Calculated properties

Task: estimate the PBEsol result for the Al_{Ga} defect in LaPdGa [P31m] (1 in 9).
Answer: substitution energy 0.10 eV

Task: estimate the PET-OMat-S (machine-learned potential) result for the Br_{S} defect (next to 1 Hf, 1 Sn and 1 Zr) in HfZrSn₂S₈ [C2/m] (1 in 32).
Answer: substitution energy -1.03 eV

Q: What does LDA give for Cl substituting for Se (site 1 of 3) in CdHg4Se3Te2 [C2] (1 in 9) (remark: doubtful: it includes the strain energy of another functional's geometry)?
A: The substitution energy is -0.10 eV.

Q: What does PBEsol give for Sb substituting for Bi (site 2 of 2) in Ba8Bi5Te [I-4] (1 in 10)?
A: The substitution energy is -0.23 eV.

Task: estimate the MACE-MPA-0 (machine-learned potential) result for Sn substituting for Fe in hcp Fe [P63/mmc] (1 in 36).
Answer: substitution energy 1.39 eV

Task: estimate the r2SCAN result for the C_{N} defect (next to 6 Hf) in Hf₂ZrTiN₄ [P3m1] (1 in 16).
Answer: substitution energy 1.89 eV

Q: What does r2SCAN+rVV10 give for As substituting for Te (site 2 of 2) in WMo2Se2Te4 [P-6m2] (1 in 16)?
A: The substitution energy is 0.75 eV.

Q: What does MACE-MPA-0 (machine-learned potential) give for the In_{Ga} defect in La₃Ga₄Cl [I4/mcm] (1 in 16)?
A: The substitution energy is 0.43 eV.

Task: estimate the PET-OMat-S (machine-learned potential) result for the Bi_{S} defect (next to 3 Mo) in WMoS₂Te₂ [R3m] (1 in 8) (remark: doubtful: it includes the strain energy of another functional's geometry).
Answer: substitution energy 1.88 eV

Task: estimate the PBEsol result for Y substituting for La (14-fold site) in La3Ir2 [R-3] (1 in 18).
Answer: substitution energy -0.30 eV

Task: estimate the HSE06 result for the W_{Ti} defect in TiNbSi [P31m] (1 in 9).
Answer: substitution energy 1.39 eV

Q: What does r2SCAN+SOC give for Se substituting for Sb in ZnSiSb2 [I-42d] (1 in 32) (remark: doubtful: it includes the strain energy of another functional's geometry)?
A: The substitution energy is 0.25 eV.

Q: What does r2SCAN give for the Hf_{Ga} defect (6-fold site) in β-gallium(III) oxide [C2/m] (1 in 12) (remark: doubtful)?
A: The substitution energy is -2.50 eV.

Q: What does r2SCAN give for the Mg_{In} defect in Ta₃In [Pm3̄n] (1 in 8)?
A: The substitution energy is 1.01 eV.

Task: estimate the HSE06 result for the Ta_{Ti} defect in TiPtCu₄ [F4̄3m] (1 in 4).
Answer: substitution energy 0.47 eV

Task: estimate the PBEsol result for the Sn_{P} defect (site 3 of 3) in Ga₆Al₂N₅P₃ [Cm] (1 in 6).
Answer: substitution energy 3.16 eV

Q: What does LDA give for Mn substituting for Ti in TiPo [P63/mmc] (1 in 18) (remark: doubtful: it includes the strain energy of another functional's geometry)?
A: The substitution energy is 1.15 eV.

Task: estimate the PET-OMAD-S (machine-learned potential) result for the As_{C} defect (site 1 of 6) in Nb₂WSi₃C₆ [P3m1] (1 in 24).
Answer: substitution energy 1.81 eV

Task: estimate the PBEsol result for the Hf_{Cu} defect in B2 PdCu (1 in 16).
Answer: substitution energy -3.22 eV

Q: What does MACE-MPA-0 (machine-learned potential) give for the C_{N} defect (site 1 of 2) in In₃BN₄ [P6₃mc] (1 in 16)?
A: The substitution energy is 1.87 eV.

Task: estimate the r2SCAN+SOC result for In substituting for Sn in SnHg3Se4 [I-42m] (1 in 4) (remark: doubtful: it includes the strain energy of another functional's geometry).
Answer: substitution energy -0.82 eV

Q: What does PBEsol give for the F_{N} defect (site 2 of 2) in Al₈C₃N₄ [R3̄m] (1 in 12)?
A: The substitution energy is 0.37 eV.

Task: estimate the r2SCAN result for Nb substituting for Zr in Zr4RhGe [I422] (1 in 16).
Answer: substitution energy 0.58 eV

Q: What does r2SCAN give for Ge substituting for Ga in GaVO4 [Cmcm] (1 in 6)?
A: The substitution energy is 2.16 eV.

Task: estimate the HSE06 result for the As_{Ge} defect in CrCoGe [P6₃/mmc] (1 in 12) (remark: doubtful: it includes the strain energy of another functional's geometry).
Answer: substitution energy -0.38 eV

Task: estimate the PBEsol result for the Mg_{In} defect (site 6 of 7) in In₇P₄As₂Sb [Imm2] (1 in 14).
Answer: substitution energy -0.06 eV

Task: estimate the r2SCAN result for Zr substituting for Ti (3-fold site) in Ti3ZnC2 [P63/mmc] (1 in 24).
Answer: substitution energy 0.28 eV

Q: What does PET-MAD-S 1.6 (machine-learned potential) give for Ta substituting for Zr in Hf2Zr2Al3 [P6/mmm] (1 in 12)?
A: The substitution energy is 0.74 eV.

Task: estimate the PET-OMat-S (machine-learned potential) result for the La_{Sr} defect (16-fold site) in Sr₃Ag₁₁ [C2/m] (1 in 6).
Answer: substitution energy -0.11 eV

Task: estimate the PBEsol result for the Sb_{Fe} defect in FeIn₂O₄ [I4₁/amd] (1 in 4).
Answer: substitution energy 0.99 eV

Task: estimate the HSE06 result for the Ru_{Ti} defect in TiAl₂ [Cmmm] (1 in 12).
Answer: substitution energy 0.18 eV

Task: estimate the PBEsol result for the Zr_{Nb} defect (site 3 of 3) in Nb₅Ru₆Pt [C2/m] (1 in 10).
Answer: substitution energy -0.70 eV